Simulation summary

[PBEsol on HSE06 geometries] monoclinic HfO2 in P21/c, No. 14, nearest-neighbor Al_Hf–Ta_Hf pair, charge +1, spin 1/2, about C1 symmetry, nucleus: Al with 6 O at 1.84 to 2.10 Å, part of the defect, 2.08 Å from the atom with the most spin (remark: a lower, rearranged state exists): Voronoi atomic spin population ρ = -0.006 electrons